- Sr₃CaNi₂W₂O₁₂ (P1): r2SCAN+U Ni-site μ_spin magnitude (incl. SOC) 1.71 Bohr magnetons
- Mg₃Pd₂Au₂ (C2/m): DFT (r2SCAN) abs. cross section per particle volume (small sphere in water, 400–700 nm) 24 μm²/μm³, abs. cross section per particle volume (small sphere in water, 700–1350 nm) 3.3 μm²/μm³